We ran r2SCAN+DMFT at 300 K with a fixed double counting on MnCo3B4 in Pm (double counting: fixed, kelvin: 300) and found that its magnetic ions' share of the states at the poorer edge of the gap by DMFT, taken as 0 if there is no gap or a wide band sets it is 0.00 %.

We ran r2SCAN+DMFT at 600 K with a fixed double counting on NbMn2 in P6_3/mmc (double counting: fixed, kelvin: 600) and found that its magnetic ions' share of the states at the poorer edge of the gap by DMFT, taken as 0 if there is no gap or a wide band sets it is 0.00 %.

We ran r2SCAN+DMFT at 600 K with a fixed double counting on Sr2Ru3O8 in C2/m (double counting: fixed, kelvin: 600) and found that its magnetic ions' share of the states at the poorer edge of the gap by DMFT, taken as 0 if there is no gap or a wide band sets it is 0.00 %.

We ran r2SCAN+DMFT at 600 K with a fixed double counting on Fe7Ni3 in C2/m (double counting: fixed, kelvin: 600) and found that its magnetic ions' share of the states at the poorer edge of the gap by DMFT, taken as 0 if there is no gap or a wide band sets it is 0.00 %.

When MnCuAl2 in P4/mmm (double counting: fixed, kelvin: 600) is calculated with r2SCAN+DMFT at 600 K with a fixed double counting, the magnetic ions' share of the states at the poorer edge of the gap by DMFT, taken as 0 if there is no gap or a wide band sets it is 0.00 %.

When MnAl3 in I4/mmm (double counting: fixed, kelvin: 600) is calculated with r2SCAN+DMFT at 600 K with a fixed double counting, the magnetic ions' share of the states at the poorer edge of the gap by DMFT, taken as 0 if there is no gap or a wide band sets it is 0.00 %.

When Ni2FeO4 in Fd-3m (double counting: following, kelvin: 1000) is calculated with r2SCAN+DMFT at 1000 K, the magnetic ions' share of the states at the poorer edge of the gap by DMFT, taken as 0 if there is no gap or a wide band sets it is 0.00 %.

We ran r2SCAN+DMFT at 600 K with a fixed double counting on Mn2Fe7 in P-3m1 (double counting: fixed, kelvin: 600) and found that its magnetic ions' share of the states at the poorer edge of the gap by DMFT, taken as 0 if there is no gap or a wide band sets it is 0.00 %.